| formula | space group | case | theory | remark | result |
|---|---|---|---|---|---|
| HgCd5SbSe5 | R3 | small pair separation | DFT-PBEsol | - | computed gap between filled and empty levels 0.000 eV |
| orthorhombic zinc germanium dinitride | - | vanadium atom occupying a Ge lattice site, 1 in every 8 substituted | hybrid DFT (HSE06) | - | computed gap between filled and empty levels 2.516 eV; net spin moment of the cell 1 μB; largest spin moment on one atom 0.977 μB |
| Hg4Cd4S5Te3 | Pm | Sb_Te defect (site 1 of 3), 1 in every 6 substituted | DFT (r2SCAN) | doubtful: the moment doesn't fit the electron count, so bands are partly filled on this k-mesh | computed gap between filled and empty levels 0.000 eV |
| AlCsSe2 | Ama2 | Si_Al defect, 1 in every 8 substituted | r²SCAN0 | - | computed gap between filled and empty levels 2.178 eV; net spin moment of the cell 1 μB; largest spin moment on one atom 0.201 μB |
| AgCs2Cl | Cmcm | - | DFT (r2SCAN) | - | computed gap between filled and empty levels 0.000 eV |
| CuBaAsS4 | I-4 | neutral V_As defect, 28 atoms per supercell | M11 | - | computed gap between filled and empty levels 5.291 eV; net spin moment of the cell 1 μB; largest spin moment on one atom 0.585 μB |
| Hg3MgTe4 | P-43m | Ag_Hg defect, 1 in every 12 substituted | DFT (LDA) | - | computed gap between filled and empty levels 0.000 eV |
| Sn2Cd2PAs3 | C2 | Tl_Cd defect, 1 in every 8 substituted | hybrid DFT (HSE06) | - | computed gap between filled and empty levels 0.000 eV |
| SrGeF6 (strontium hexafluorogermanate) | R-3 | neutral Cu_i defect, 32 atoms per supercell | hybrid DFT (HSE06) | - | computed gap between filled and empty levels 2.860 eV; net spin moment of the cell 1 μB; largest spin moment on one atom 0.594 μB |
| NaZnSO4F | C2/c | P substituting for O (site 2 of 2), 1 in 16 | DFT (r2SCAN) | - | computed gap between filled and empty levels 1.659 eV |
| wolframite-type scandium orthoniobate | - | Er_Nb defect, 1 in every 4 substituted | hybrid DFT (HSE06) | - | computed gap between filled and empty levels 0.288 eV; net spin moment of the cell 5 μB; largest spin moment on one atom 3.239 μB |
| PbBa4SeI2 | P2/m | Cl_I defect (site 1 of 2), 1 in every 8 substituted | DFT (r2SCAN) | - | computed gap between filled and empty levels 0.000 eV |
| Sn2ZrHfS8 | I-4m2 | neutral Hf_i defect, 24 atoms per supercell | DFT-PBEsol | - | computed gap between filled and empty levels 0.056 eV |
| CdAs2 | I4122 | Ag substituting for As, 1 in 16 | PBEsol+D3(BJ) | - | computed gap between filled and empty levels 0.154 eV |
| wolframite indium orthoniobate | - | Zn_In defect, 1 in every 4 substituted | DD-RSH-CAM | - | computed gap between filled and empty levels 0.000 eV; net spin moment of the cell 1 μB; largest spin moment on one atom 0.398 μB |
| VMgO3 | Cmcm | - | LDA+U | - | computed gap between filled and empty levels 3.069 eV |